Simulation summary

Q: What does r2SCAN give for MoSi8W3 in P2/m, no. 10?
A: The enthalpy of formation is -0.34 eV/atom.

Q: What does PBE+U give for BHoMnO4 in Pmc2_1, no. 26?
A: The enthalpy of formation is -3.07 eV/atom.